Compound & Symmetry & Theory & Result \\
\hline
Zr4Se5S & C2/m & DFT (r2SCAN) & avg. Bader vol. (Zr) 13.8 Å³; avg. Bader vol. (Se) 30.3 Å³; avg. Bader vol. (S) 21.8 Å³ \\
hexagonal Pd3Pt3Zn & P6_3/m & DFT (r2SCAN) & avg. Bader vol. (Pd) 14.9 Å³; avg. Bader vol. (Pt) 16.3 Å³; avg. Bader vol. (Zn) 10.9 Å³ \\